{"compound": "aqueous oxidation of the Si-Si bond of SiH(OSiH3)2-SiH3 (a cluster model of silicon's native oxide) by H2O2 with F⁻", "system": "3 further explicit waters, etchant at 1 mol/L, its parts already together, multistep oxidation", "method": "ωB97M-V/SMD//B3LYP-D4", "remark": "this method missed its lab check", "gas-phase ΔE_el part of the activation Gibbs energy at 25 °C [kJ/mol]": -50.0, "continuum solvation component of the Gibbs free energy barrier at 25 °C [kJ/mol]": 69.5, "zero-point correction to the Gibbs free energy barrier at 25 °C [kJ/mol]": -2.1, "thermal enthalpy part of the Gibbs energy barrier at 25 °C [kJ/mol]": -0.2, "entropic component of the activation free energy (−TΔS, 25 °C) [kJ/mol]": 56.2}
{"compound": "Si–O bond cleavage in SiF3-OZr(OH)3 (zirconium silicate cluster model) by HF in aqueous solution", "system": "3 further explicit waters, etchant at 1 mol/L, associative path", "method": "ωB97M-V/SMD//B3LYP-D4", "remark": "this method missed its lab check; the metal has fewer neighbors than in many solids, so may react far more easily than its film; the metal may hold too few waters; forms with a further bridge, which can be much lower, were left out", "gas-phase ΔE_el part of the activation Gibbs energy at 25 °C [kJ/mol]": -36.6, "continuum solvation component of the Gibbs free energy barrier at 25 °C [kJ/mol]": 84.7, "zero-point correction to the Gibbs free energy barrier at 25 °C [kJ/mol]": -10.0, "thermal enthalpy part of the Gibbs energy barrier at 25 °C [kJ/mol]": -4.2, "entropic component of the activation free energy (−TΔS, 25 °C) [kJ/mol]": 10.7}
{"compound": "H2F3⁻-mediated Si–N bond breaking in the Si(NH2)(OH)2-NHSiH3 cluster model of silicon nitride in water", "system": "3 further explicit waters, etchant at 1 mol/L, associative path", "method": "ωB97M-V/SMD//B3LYP-D4", "remark": "this method missed its lab check; probably overstates the barrier, as another protonated group would leave first; ωB97M-V's Si-N barriers are far below those from measured etch rates", "gas-phase ΔE_el part of the activation Gibbs energy at 25 °C [kJ/mol]": 109.3, "continuum solvation component of the Gibbs free energy barrier at 25 °C [kJ/mol]": -65.2, "zero-point correction to the Gibbs free energy barrier at 25 °C [kJ/mol]": -4.9, "thermal enthalpy part of the Gibbs energy barrier at 25 °C [kJ/mol]": -2.8, "entropic component of the activation free energy (−TΔS, 25 °C) [kJ/mol]": 4.4}
{"compound": "aqueous cleavage of the Si-O bond of Si-OH at a corner of the cube Si8O12, whose other corners bear H (a cluster model of SiO2) by F⁻", "system": "3 further explicit waters, etchant at 1 mol/L, associative path", "method": "ωB97M-V/SMD//B3LYP-D4", "remark": "this method missed its lab check", "gas-phase ΔE_el part of the activation Gibbs energy at 25 °C [kJ/mol]": -23.9, "continuum solvation component of the Gibbs free energy barrier at 25 °C [kJ/mol]": 69.6, "zero-point correction to the Gibbs free energy barrier at 25 °C [kJ/mol]": 3.5, "thermal enthalpy part of the Gibbs energy barrier at 25 °C [kJ/mol]": -2.9, "entropic component of the activation free energy (−TΔS, 25 °C) [kJ/mol]": 63.9}
{"compound": "the aqueous cleavage of the Si-Si bond of SiH3-SiH3 (a cluster model of silicon) by HF", "system": "1 further explicit water, etchant at 1 mol/L, direct path with no adduct", "method": "ωB97M-V/SMD//B3LYP-D4", "remark": "this method missed its lab check; a structure keeps a stray imaginary mode", "gas-phase ΔE_el part of the activation Gibbs energy at 25 °C [kJ/mol]": 243.8, "continuum solvation component of the Gibbs free energy barrier at 25 °C [kJ/mol]": -138.8, "zero-point correction to the Gibbs free energy barrier at 25 °C [kJ/mol]": 6.4, "thermal enthalpy part of the Gibbs energy barrier at 25 °C [kJ/mol]": 2.2, "entropic component of the activation free energy (−TΔS, 25 °C) [kJ/mol]": 32.7}
{"compound": "bond-breaking attack by two HF on the Si–O bond of the low-k SiOCH model cluster Si(CH3)2(OH)–OSiH3 in water", "system": "3 further explicit waters, etchant at 1 mol/L, its parts already together, associative path", "method": "ωB97M-V/SMD//B3LYP-D4", "remark": "this method missed its lab check", "gas-phase ΔE_el part of the activation Gibbs energy at 25 °C [kJ/mol]": -1.8, "continuum solvation component of the Gibbs free energy barrier at 25 °C [kJ/mol]": 9.0, "zero-point correction to the Gibbs free energy barrier at 25 °C [kJ/mol]": 8.6, "thermal enthalpy part of the Gibbs energy barrier at 25 °C [kJ/mol]": -1.4, "entropic component of the activation free energy (−TΔS, 25 °C) [kJ/mol]": 59.2}
{"compound": "SiH3-GeH3 + H2SO5 reaction in water (Si–Ge bond oxidation, cluster model of SiGe)", "system": "3 further explicit waters, etchant at 1 mol/L, its parts already together, one-step oxidation", "method": "ωB97M-V/SMD//B3LYP-D4", "remark": "this method missed its lab check; ωB97M-V's barriers for Ge and SiGe are far above those from measured etch rates", "gas-phase ΔE_el part of the activation Gibbs energy at 25 °C [kJ/mol]": 192.9, "continuum solvation component of the Gibbs free energy barrier at 25 °C [kJ/mol]": -102.9, "zero-point correction to the Gibbs free energy barrier at 25 °C [kJ/mol]": -4.6, "thermal enthalpy part of the Gibbs energy barrier at 25 °C [kJ/mol]": 0.5, "entropic component of the activation free energy (−TΔS, 25 °C) [kJ/mol]": 47.8}
{"compound": "ZrF3-OSi(OH)3 + OH⁻ reaction in water (Zr–O bond breaking, Zr silicate cluster model)", "system": "3 further explicit waters, etchant at 1 mol/L, hydrolysis", "method": "ωB97M-V/SMD//B3LYP-D4", "remark": "this method missed its lab check; the metal has fewer neighbors than in many solids, so may react far more easily than its film; the metal may hold too few waters; ωB97M-V's barriers on metals are below measured ones; forms with a further bridge, which can be much lower, were left out", "gas-phase ΔE_el part of the activation Gibbs energy at 25 °C [kJ/mol]": 16.6, "continuum solvation component of the Gibbs free energy barrier at 25 °C [kJ/mol]": 38.2, "zero-point correction to the Gibbs free energy barrier at 25 °C [kJ/mol]": -6.6, "thermal enthalpy part of the Gibbs energy barrier at 25 °C [kJ/mol]": 0.5, "entropic component of the activation free energy (−TΔS, 25 °C) [kJ/mol]": -2.3}
{"compound": "aqueous-phase reaction of HF2⁻ and NH4⁺ with the silicon cluster model SiH(OH)2-SiH3 that breaks the Si–Si bond", "system": "3 further explicit waters, etchant at 1 mol/L, its parts already together, associative path", "method": "ωB97M-V/SMD//B3LYP-D4", "remark": "this method missed its lab check", "gas-phase ΔE_el part of the activation Gibbs energy at 25 °C [kJ/mol]": 16.8, "continuum solvation component of the Gibbs free energy barrier at 25 °C [kJ/mol]": -15.8, "zero-point correction to the Gibbs free energy barrier at 25 °C [kJ/mol]": 6.7, "thermal enthalpy part of the Gibbs energy barrier at 25 °C [kJ/mol]": -1.3, "entropic component of the activation free energy (−TΔS, 25 °C) [kJ/mol]": 52.5}
{"compound": "wet-chemical oxidation by aqueous ClO⁻ of the Si-Si bond of Si(OH)F-Si on a Si(100)-like edge of a 10-atom Si cage cluster passivated with H", "system": "3 further explicit waters, etchant at 1 mol/L, multistep oxidation", "method": "ωB97M-V/SMD//B3LYP-D4", "remark": "this method missed its lab check; rough, as its top isn't a saddle; only the oxidant's O transfer was searched, and its Cl transfer may be much faster", "gas-phase ΔE_el part of the activation Gibbs energy at 25 °C [kJ/mol]": -131.3, "continuum solvation component of the Gibbs free energy barrier at 25 °C [kJ/mol]": 77.8, "zero-point correction to the Gibbs free energy barrier at 25 °C [kJ/mol]": 11.8, "thermal enthalpy part of the Gibbs energy barrier at 25 °C [kJ/mol]": -2.8, "entropic component of the activation free energy (−TΔS, 25 °C) [kJ/mol]": 66.0}
{"compound": "Si-Ge bond breaking by H2O in the water-solvated SiH2(GeH3)-GeH3 cluster model of SiGe", "system": "4 further explicit waters, in pure water, direct path with no adduct", "method": "ωB97M-V/SMD//B3LYP-D4", "remark": "this method missed its lab check; ωB97M-V's barriers for Ge and SiGe are far above those from measured etch rates", "gas-phase ΔE_el part of the activation Gibbs energy at 25 °C [kJ/mol]": 140.6, "continuum solvation component of the Gibbs free energy barrier at 25 °C [kJ/mol]": -76.8, "zero-point correction to the Gibbs free energy barrier at 25 °C [kJ/mol]": 4.0, "thermal enthalpy part of the Gibbs energy barrier at 25 °C [kJ/mol]": -2.5, "entropic component of the activation free energy (−TΔS, 25 °C) [kJ/mol]": 53.9}
{"compound": "the aqueous cleavage of the Ge-Si bond of GeH(SiH3)2-SiH3 (a cluster model of SiGe) by NH2O⁻", "system": "3 further explicit waters, etchant at 1 mol/L, direct path with no adduct", "method": "ωB97M-V/SMD//B3LYP-D4", "remark": "this method missed its lab check; ωB97M-V's barriers for Ge and SiGe are far above those from measured etch rates", "gas-phase ΔE_el part of the activation Gibbs energy at 25 °C [kJ/mol]": 35.9, "continuum solvation component of the Gibbs free energy barrier at 25 °C [kJ/mol]": 52.2, "zero-point correction to the Gibbs free energy barrier at 25 °C [kJ/mol]": -7.7, "thermal enthalpy part of the Gibbs energy barrier at 25 °C [kJ/mol]": 1.8, "entropic component of the activation free energy (−TΔS, 25 °C) [kJ/mol]": 50.3}